r2SCAN+rVV10//rev-vdW-DF2 gives solid Ti(C5H5)2(OMe)Cl (Pbca molecular crystal, 8 f.u. per primitive cell) (remark: the same calculation in rev-vdW-DF2 missed its lab check on differences between like compounds) a static-lattice sublimation energy of 120.2 kJ/mol and a ΔH_subl at 298 K (est., static energy less 2RT) of 115.2 kJ/mol. r2SCAN-D4//rev-vdW-DF2 gives the phase change ZrCl4 (solid) → ZrCl4 (gas) (chain structure, P2/c, Z = 2 (primitive cell)) (remark: the same calculation in rev-vdW-DF2 missed its lab check on differences between like compounds) a static-lattice sublimation energy of 92.8 kJ/mol, a latent heat of sublimation at 298 K of 88.1 kJ/mol and a D4 vdW part of the vibrationless sublimation energy of 29.7 kJ/mol. rev-vdW-DF2 gives the sublimation 1/2 Os2(C5HF6N2)2(CO)6(s) → OsC8F6HN2O3(g) (C5HF6N2 has SMILES FC(F)(F)c1cc(C(F)(F)F)[n-]n1) (molecular crystal, space group P-421m, 2 formula units per primitive cell) (remark: this method missed its lab check on differences between like compounds; this functional's sublimation energies depend on the pseudopotentials) a static-lattice sublimation energy of 310.9 kJ/mol and a latent heat of sublimation at 298 K of 302.0 kJ/mol. r2SCAN+rVV10//rev-vdW-DF2 gives solid Ta(acac)(OMe)4 (Pbca molecular crystal, 8 f.u. per primitive cell) (remark: the same calculation in rev-vdW-DF2 missed its lab check on differences between like compounds) a static-lattice sublimation energy of 138.4 kJ/mol and a ΔH_subl at 298 K (est., static energy less 2RT) of 133.4 kJ/mol. r2SCAN+rVV10//rev-vdW-DF2 gives solid Sc(C5H7O3)3 (C5H7O3 has SMILES COC(=O)C=C(C)[O-]) (hypothetical molecular crystal, P-1, primitive cell containing 2 f.u., structure prototype: the Al analog) (remark: the same calculation in rev-vdW-DF2 missed its lab check on differences between like compounds) a static-lattice sublimation energy of 144.1 kJ/mol and a ΔH_subl at 298 K (est., static energy less 2RT) of 139.1 kJ/mol. r2SCAN+rVV10//rev-vdW-DF2 predicts that TiBr4 in the solid state (molecular crystal, space group Pa-3, 8 formula units per primitive cell) (remark: the same calculation in rev-vdW-DF2 missed its lab check on differences between like compounds) has a static-lattice sublimation energy of 62.9 kJ/mol and a latent heat of sublimation at 298 K of 58.0 kJ/mol. PBE0-D4//rev-vdW-DF2 predicts that solid Ni(C14H23)2 (C14H23 has SMILES CC(C)c1cc(C(C)C)c(C(C)C)[cH-]1) (1 formula unit per primitive cell of the P-1 molecular crystal) (remark: the same calculation in rev-vdW-DF2 missed its lab check on differences between like compounds) has a static-lattice sublimation energy of 116.4 kJ/mol, a latent heat of sublimation at 298 K of 113.4 kJ/mol and a D4 vdW part of the vibrationless sublimation energy of 147.4 kJ/mol. r2SCAN-D4//rev-vdW-DF2 predicts that solid Al(C8H20N3)Cl2 (C8H20N3 has SMILES CN(C)CC[N-]CCN(C)C) (molecular lattice, sp. gr. P21/c, primitive-cell Z = 4, hypothetical packing borrowed from the Ga congener, ordered version of a disordered structure) (remark: the same calculation in rev-vdW-DF2 missed its lab check on differences between like compounds) has a static-lattice sublimation energy of 94.0 kJ/mol, a ΔH_subl at 298 K (est., static energy less 2RT) of 89.0 kJ/mol and a D4 vdW part of the vibrationless sublimation energy of 56.1 kJ/mol. r2SCAN+rVV10//rev-vdW-DF2 gives solid Mo(C8H11N)(CO)3 (C8H11N has SMILES CN(C)c1ccccc1) (molecular crystal, space group P-1, 4 formula units per primitive cell, hypothetical packing copied from the Cr analogue) (remark: the same calculation in rev-vdW-DF2 missed its lab check on differences between like compounds) a static-lattice sublimation energy of 135.9 kJ/mol and a ΔH_subl at 298 K (est., static energy less 2RT) of 130.9 kJ/mol. PBE0-D4//rev-vdW-DF2 predicts that solid Ga(py)Cl3 (4 formula units per primitive cell of the P21/c molecular crystal) (remark: the same calculation in rev-vdW-DF2 missed its lab check on differences between like compounds) has a static-lattice sublimation energy of 120.0 kJ/mol, a ΔH_subl at 298 K (est., static energy less 2RT) of 115.0 kJ/mol and a D4 vdW part of the vibrationless sublimation energy of 90.2 kJ/mol. r2SCAN+rVV10//rev-vdW-DF2 predicts that the phase change W2Cl10 (solid) → W2Cl10 (gas) (hypothetical molecular solid isotypic with the molybdenum analogue, P-1, Z(primitive) = 1) (remark: the same calculation in rev-vdW-DF2 missed its lab check on differences between like compounds; the crystal's electronic state is unsure) has a static-lattice sublimation energy of 128.9 kJ/mol and a latent heat of sublimation at 298 K of 124.0 kJ/mol. r2SCAN+rVV10//rev-vdW-DF2 predicts that the sublimation 2 VOF3(s) → V2F6O2(g) (layered structure, space group P21/c, 4 formula units per primitive cell) (remark: the same calculation in rev-vdW-DF2 missed its lab check on differences between like compounds; the volume may be wrong, to judge by measurements) has a static-lattice sublimation energy of 118.0 kJ/mol and a latent heat of sublimation at 298 K of 113.6 kJ/mol.